DFT results

When an isolated pair of neutral C and Y atoms (lowest electronic state found, classical scattering by the repulsive part of the potential, by centre-of-mass energy) is calculated with scalar-relativistic CCSD(T) (remark: not checked against measurements), the momentum-transfer cross section (at 100 eV) is 2.49 Å², the momentum-transfer cross section (at 300 eV) is 1.45 Å², the momentum-transfer cross section (at 1000 eV) is 0.663 Å² and the momentum-transfer cross section (at 3000 eV) is 0.285 Å².

We ran HSE06 on r2SCAN+rVV10 geometries on t-phase ZrO₂ (space group P42/nmc) with 12.5 cation% Ti (cell and ions relaxed to zero stress, single Zr₂₈Ti₄O₆₄ SQS cell) (remark: not checked against measurements) and found that its calculated band gap (counting any defect levels) is 4.83 eV.

We ran CCSD(T)//ωB97X-D3(BJ) on the gas-phase dissociative electron attachment e⁻ + SiBr3I → SiBr3 + I⁻ (remark: not checked against measurements) and found that its thermochemical threshold energy at 0 K is -0.02 eV.

We ran r2SCAN-D4//ωB97X-D3(BJ) on electron ionization of gaseous Mo(CF₃)Cl₅ with neutral loss of MoCl₅ to leave CF₃⁺ and 2 free electrons (remark: not checked against measurements) and found that its thermochemical threshold energy at 0 K is 9.63 eV.

We ran LC-ωPBE on DB_Si (Ge2O back-bond configuration) near the Si₀.₇₅Ge₀.₂₅(001)/SiO₂/HfO₂ interface (Si₀.₇₅Ge₀.₂₅ at the in-plane lattice constant of Si) (0.4 Å into the Si0.75Ge0.25 from interface 4, the lower (001) face of Si0.75Ge0.25 against SiO2, total charge 0, reaction: Si• + H2O → Si-OH + H) (remark: one path at one site in one model; the molecule starts bonded to another atom; the released atom ends up bonded, not free; not checked against measurements) and found that its energy of the initial state relative to the neutral dangling bond alone and H2O in the gas is -1.21 eV.

When a vacancy of Al in wurtzite AlN in P63mc (charge -2, spin 1/2, about Cs symmetry, nucleus: N with 3 Al at 1.79 to 1.80 Å, 3.48 Å from the atom with the most spin, mean of 2 alike) is calculated with HSE06, the isotropic ¹⁴N hyperfine coupling a is 2.25 MHz, the axial ¹⁴N hyperfine coupling b (A∥ = a + 2b) is 1.64 MHz, the quadrupole coupling eQVzz/h of ¹⁴N is -0.52 MHz, the field-gradient asymmetry η is 0.37, the net spin on the atom (in its Voronoi cell) is 0.030 electrons and the net s spin on the atom (in its PAW sphere) is 0.001 electrons.

We ran r2SCAN+rVV10 on a free-standing (001) film of 6 cation layers cut from β (C2/m) Ga2O3 (indexed on a 12.2 × 3.0 × 5.8 Å cell, 2×1 cell, with 2 HCl taken up on each face per 37 Å² cell) (remark: not checked against measurements) and found that its change from the bulk in the spacing between cation layers 1 and 2 (counted from the surface, mean of both faces) is -0.2 %, its change from the bulk in the spacing between cation layers 2 and 3 (counted from the surface, mean of both faces) is -0.1 % and its change from the bulk in the spacing between cation layers 3 and 4 (counted from the surface, mean of both faces) is 0.0 %.

When P at the Σ13 (31-40)[0001] symmetric tilt grain boundary in hcp Ru (one solute atom per 0.83 nm²) is calculated with RPBE (remark: only its sign in r2SCAN was checked against measurements; the host has moments that may be an artifact), the Rice-Wang change in the work of separation per solute atom (negative if embrittling) (solute at its most stable site on either fracture surface) is -1.00 eV.

We ran r2SCAN+rVV10//rev-vdW-DF2 on Ti(CH₃NCH₂)(N(CH₃)₂) on the Al-termination of Al₃Ti(110) (remark: the same calculation in rev-vdW-DF2 missed its lab check; may include the slab's own magnetism; the program warned about an electronic state) and found that its formation energy (against Ti(s), CH4(g), NH3(g) and H2(g)) is 1.82 eV.

When the aqueous conversion of [Co(NH3)3(H2O)3]²⁺ (octahedral, quartet) to [Co(NH3)3(H2O)3]²⁺ (octahedral, doublet) is calculated with LC-ωPBE-D3(BJ)/SMD//B3LYP-D4 with no outer waters (remark: not checked against measurements), the standard Gibbs energy change at 25 °C is 23.2 kJ/mol.

When gaseous IrCl2Br⁻ (doublet, anion of: bromodichloroiridium) is calculated with ωB97X-D3(BJ) (remark: a ground state's spin is unsure), the harmonic wavenumber (mode 1 of 6 in ascending order) is 70 cm-1, the harmonic wavenumber (mode 2 of 6 in ascending order) is 81 cm-1, the harmonic wavenumber (mode 3 of 6 in ascending order) is 127 cm-1, the harmonic wavenumber (mode 4 of 6 in ascending order) is 275 cm-1, the harmonic wavenumber (mode 5 of 6 in ascending order) is 344 cm-1 and the harmonic wavenumber (mode 6 of 6 in ascending order) is 347 cm-1.

When CH₂CHC(O)CCHC* + O* -> CHCHC(O)CCHC* + OH* on Mo (110) is calculated with optB88-vdW//rev-vdW-DF2 (remark: not checked against measurements), the reaction energy (each species adsorbed separately) is 0.64 eV.

When the gas-phase ion-pair formation e⁻ + RhCp(CO)(NMe3) → Rh(CO)(NMe3)⁺ + Cp⁻ + e⁻ is calculated with r2SCAN-D4//ωB97X-D3(BJ) (remark: not checked against measurements; a ground state's spin is unsure), the thermochemical threshold energy at 0 K is 7.98 eV.

We ran r²SCAN on Zn on Ga's site at the As core of the 30° Shockley partial in GaAs in F-43m (Burgers vector 1/6⟨112⟩, line along ⟨110⟩, glide plane (111), core structure: glide set, with its core atoms paired along the line, one defect per 16.0 Å of line) (remark: this method missed its lab check in Si; includes the potential of a charged line, which depends on the cell) and found that its binding energy to the dislocation (positive if they attract, Fermi level 0.1 eV above the valence band) is 0.35 eV and its binding energy to the dislocation (positive if they attract, Fermi level 0.65 eV above the valence band) is 0.35 eV.

We ran r2SCAN+rVV10 on polar Pca2₁ ZrO₂ containing Ca on 3.12% of cation sites together with compensating O-site vacancies on 1.56% of O sites (-1% biaxially strained (111) film, disorder represented by a single Zr₃₁CaO₆₃ SQS, concerted polarization flip via Pbcm as the oxygens pass between cations from one side of their plane to the other) (remark: this method missed its lab check; real films switch at far lower fields) and found that its intrinsic coercive field from the path's steepest slope (forward) is 14.3 MV/cm and its intrinsic coercive field from the path's steepest slope (backward) is 14.5 MV/cm.

We ran PBE0-D3(BJ) on the gas-phase reaction CrCp2 + HF → CrCpF + CpH (remark: a ground state's spin is unsure) and found that its magnitude of the transition state's imaginary frequency is 1034 cm-1, its F-H distance in the transition state (breaking bond) is 1.154 Å, its Cr-C distance in the transition state (breaking bond) is 2.834 Å, its C-H distance in the transition state (forming bond) is 1.397 Å and its Cr-F distance in the transition state (forming bond) is 1.996 Å.

We ran r2SCAN+rVV10//rev-vdW-DF2 on the reaction SiCH3* → CH3* + Si* on Si-terminated TiSi(210) (axes b < c < a) (remark: not checked against measurements) and found that its reaction energy (each species adsorbed separately) is 0.27 eV.

We ran RPBE//r2SCAN+rVV10 on the reaction Ga(CH3)3(g) → Ga(CH3)2* + CH3* (dissociative adsorption) at two bonded surface atoms (bare Ge and bare Ge) on otherwise H-covered Ge(110) (1.36 nm² cell) (remark: not checked against measurements) and found that its adsorption energy before reaction (negative if bound) is 0.15 eV and its reaction energy (from the separated reactants to the product) is -0.90 eV.

We ran r²SCAN on an O atom (bonded to 4 In; 3.03 Å from the defect) at an O vacancy (charge 0; the missing O was bonded to 3 In; nearest metals In at 1.5 Å, In at 1.8 Å, In at 3.0 Å, In at 3.6 Å and In at 3.7 Å) in amorphous In2O3 (remark: not checked against measurements; a learned potential made the glass; with the core hole its sign may differ) and found that its initial-state O 1s binding-energy shift (relative to its element's mean in the defect-free film) is 0.29 eV and its initial-state O 1s binding-energy shift (relative to the same atom without the defect) is -0.04 eV.

When an unsupported 7-cation-layer Hf₀.₅Zr₀.₅O₂ (011) slab cleaved from the antipolar Pbca phase (clean slab, Hf and Zr on alternating planes, indexed to a 10.0 × 5.2 × 5.1 Å bulk cell) is calculated with r2SCAN+rVV10 (remark: not checked against measurements; the k-mesh can miss a band edge), the electron affinity (from the bulk band edge, face with the higher vacuum level) is 2.49 eV and the electron affinity (from the bulk band edge, face with the lower vacuum level) is 2.45 eV.

When NaTl-type LiCd in Fd-3m (r2SCAN structure) is calculated with r2SCAN + SOC, the ballistic conductance per area (across the (001) plane) is 0.742 ×10¹⁵ S/m², the ballistic conductance per area (across the (110) plane) is 0.722 ×10¹⁵ S/m² and the ballistic conductance per area (across the (111) plane) is 0.748 ×10¹⁵ S/m².

When the gas-phase reaction InH2(OiPr) → InH2(OH) + propene is calculated with transition-state theory on ωB97M-V//PBE0-D3(BJ) (remark: not checked against measurements), the log10 of the high-pressure rate constant in s⁻¹ (200 °C) is -14.4, the log10 of the high-pressure rate constant in s⁻¹ (300 °C) is -9.5 and the log10 of the high-pressure rate constant in s⁻¹ (400 °C) is -6.0.

When gaseous AlCl3(thf) (name: trichloro(tetrahydrofuran)aluminium) is calculated with binary-encounter-Bethe (BEB) theory on Hartree-Fock orbitals with an ωB97M-V threshold (remark: not checked against measurements), the peak total electron-impact ionization cross section is 22.0 Å² and the electron energy at the peak of the ionization cross section is 75 eV.

When single W atom on freestanding pristine monolayer 1H-MoS₂ is calculated with rev-vdW-DF2 on r2SCAN+rVV10 geometries (remark: not checked against measurements; assumes that the spin changes freely; a lower state that displaces an atom of the sheet isn't counted), the barrier to pass through the sheet from its deepest site is 2.98 eV.